Compound  Space group  System  Functional  Volume per atom [Å³ per atom]
Na2PtC2  P-3m1  -  PBE  18.8
Li2Zn  P6/mmm  -  r²SCAN  15.2
Cu12Sn2SiGe  Fmm2  -1% biaxial strain in the (010) plane  MACE-MPA-0 (machine-learned potential)  13.4
O4Pb3Sn  Pm  -  LDA  17.5
ordered Sc0.75Al0.25N  R-3m  -  LDA  10.2
N8Si3Zr3  R3  -  MACE-MPA-0 (machine-learned potential)  11.9
Ag2SnTe4Zn  I-42m  -4.5% uniaxial strain parallel to [001]  MACE-MPA-0 (machine-learned potential)  33.0
NbSbBr  P3m1  -  rev-vdW-DF2  24.7
TiPdZn2  Fm-3m  +0.8% uniaxial strain along [110]  AM05  13.8
B2 RhAl  Pm-3m  -  PBEsol  13.1
Ag3Cu4Al3  P3m1  -  r²SCAN  14.4
CaMn4RbSb4  P4/mmm  -  PBE  26.2
ordered WS1.25Se0.75  Cm  Cm ordered phase, 50% dissimilar pairs  MACE-MPA-0+D3(BJ) (machine-learned potential)  18.9
Ru2PtNi  P4mm  -2.4% biaxial strain in the (001) plane  PBEsol  12.8
S2Se2SnTa  P3m1  -  PBE+D3(BJ)  21.5
Cs2Y2S3O  Pm  -  PBE  27.5